| formula | space group | system | functional | mean-field Curie temperature from linear-response theory [K] | Curie-Weiss temperature from linear response [K] | width of the magnon spectrum calculated by linear response [meV] | spin wave stiffness coefficient calculated by the linear-response method [meV Å²] |
|---|---|---|---|---|---|---|---|
| iron arsenide Fe$_{5}$As$_{4}$ | #87 | transition: Curie | r2SCAN linear response | 1438 | 1365 | 711 | 317 |